crystal	space group	case	method	electronic DOS in a window of about ±0.4 eV centered on the Fermi energy [states/eV per atom]
Ir5Rh3	Cmmm	Pt-for-Rh substitution (Pt_Rh) (next to 10 Ir and 2 Rh), 1 of 12 replaced	DFT-HSE06	0.831